First-principles data

With r2SCAN, we obtain for Al3RuNb2 (R-3m, no. 166) a formation energy from the elements of -0.52 eV/atom.
Calculations on In2ZnLaAg (I4mm, no. 107) (fixed MgLaZnIn2 cell) with AM05 yield a density of states within about 0.2 eV of the Fermi energy of 0.533 states/eV per atom.